hexagonal ScHf2N3(10-10) surface in P6_3mc
functional: r2SCAN meta-GGA
WF: 3.08 eV

orthorhombic CsPt9AgGeSb2 in Amm2
functional: r2SCAN meta-GGA
magnetic moment per atom: 0.00 Bohr magnetons per atom

ZnGe4Se5 in R3m
functional: r2SCAN+rVV10
mean atomic volume: 23.2 Å³ per atom

PbSn7O16 in P2
functional: a photodiode's simulation (drift-diffusion, with HSE06's gap and AMSET on r2SCAN's bands)
photodetector bandwidth: 10.36 GHz
product of 3 dB bandwidth and QE: 10.36 GHz
saturation photocurrent density: 572.8 A/cm²
photodiode quantum efficiency (QE) at 355 nm: 100 %